compound; symmetry; system; functional; remark; result
ordered CdSi0.5Ge0.5O3; R-3; ordered, space group R-3, 100% unlike pairs; r2SCAN meta-GGA; doubtful; hole effective mass (harmonic mean over directions) 3.084 m_0
CsPo; F-43m; -; PET-MAD-S 1.6 (machine-learned potential); -; bulk modulus B 5 GPa